Simulation summary

At the scalar-relativistic CCSD(T) level, an isolated pair of neutral Ca and In atoms (lowest electronic state found, relative to the separate atoms) (remark: not checked against measurements) shows an interatomic potential at 0.7 Å of 583.1 eV, an interatomic potential at 0.8 Å of 354.8 eV, an interatomic potential at 0.9 Å of 227.6 eV, an interatomic potential at 1 Å of 152.1 eV, an interatomic potential at 1.1 Å of 104.2 eV and an interatomic potential at 1.2 Å of 72.35 eV.
At the scalar-relativistic CCSD(T) level, a two-atom system of uncharged C and As in free space (lowest state found, E(AB) − E(A) − E(B)) (remark: not checked against measurements) shows an interatomic potential at 0.125 Å of 9441.5 eV, an interatomic potential at 0.15 Å of 6803.5 eV, an interatomic potential at 0.2 Å of 3868.3 eV, an interatomic potential at 0.25 Å of 2430.2 eV, an interatomic potential at 0.3 Å of 1650.3 eV and an interatomic potential at 0.35 Å of 1162.4 eV.